Simulation summary

Within MACE-MPA-0 (machine-learned potential), MgIr2Sn2 (space group No. 164) is found to have a volume of 19.1 Å³ per atom. YZnNS (space group No. 166) was studied in rVV10, where its volume equals 18.1 Å³ per atom. molybdenum diselenide (space group No. 136) was studied in LDA, where its volume equals 21.0 Å³ per atom. Within PET-OMat-S (machine-learned potential), TiZr4Zn3 (space group P4/mmm) is found to have a volume of 19.1 Å³ per atom. Within MACE-MPA-0 (machine-learned potential), Hf3TaC4 (space group No. 65) is found to have a volume of 12.1 Å³ per atom. Within GGA-PBEsol, Mg2Cd2Zn2Te5S (space group C2) is found to have a volume of 29.8 Å³ per atom. Within PET-MAD-S 1.6 (machine-learned potential), HgBeZn2S2Se2 (space group P2) is found to have a volume of 21.1 Å³ per atom. ZrSnS4 (space group No. 8) was studied in r2SCAN+D3(BJ), where its volume equals 23.0 Å³ per atom. Within vdW-DF3-opt2, Ti2Pb (space group P63/mmc) is found to have a volume of 18.8 Å³ per atom. K3TlF4 (space group No. 221) was studied in LDA, where its volume equals 18.2 Å³ per atom. Within rev-vdW-DF2, HfSSe (space group No. 156) is found to have a volume of 23.5 Å³ per atom. InGa3NSb3 (space group No. 156) was studied in GGA-PBEsol, where its volume equals 25.5 Å³ per atom.